DFT results

| Crystal | Space group | System | Theory | Result |
|---|---|---|---|---|
| intermetallic LaCuZnGa₂ (100) surface | I-4m2, No. 119 | 4.3 Å film | r²SCAN | density of states within about 0.2 eV of the Fermi energy 0.792 states/eV per atom |
| HfZr₂Rh₂NiAl₃ | Amm2, No. 38 | - | PBEsol | lowest q = 0 optical phonon frequency ν_opt (minus sign if imaginary) 108.3 cm⁻¹ |
| Sc₃NO₃ | P2₁/m, No. 11 | substitutional H on the O site (HO) (site 3 of 3), 1 in 12 | r²SCAN | theoretical largest gap near EF 1.786 eV; theoretical ε(lowest unoccupied) − ε(highest occupied) 0.000 eV |
| Ca₆SbP₅ | P31m, No. 157 | - | PET-OMat-S (machine-learned potential) | V/N 26 Å3/atom |